Simulation summary

compound	symmetry	theory	result
Rh<sub>3</sub>Co intermetallic	Pm-3m, #221	OFR2	density of states within about 0.2 eV of the Fermi level 1.344 states/eV per atom; mean Fermi velocity 3.730 10⁵ m/s; spin polarisation near the Fermi level -10.59 %; largest spin moment on one atom 1.925 μB
LaPd<sub>4</sub>Zn<sub>2</sub> intermetallic	I4/mmm, #139	DFT-HSE06	density of states within about 0.2 eV of the Fermi level 0.317 states/eV per atom
LaPdAu<sub>2</sub> intermetallic	R3m, #160	DFT-r2SCAN	density of states within about 0.2 eV of the Fermi level 0.392 states/eV per atom; mean Fermi velocity 5.418 10⁵ m/s
Ti<sub>2</sub>Pt<sub>3</sub> intermetallic	C2/m, #12	HSEsol	density of states within about 0.2 eV of the Fermi level 0.604 states/eV per atom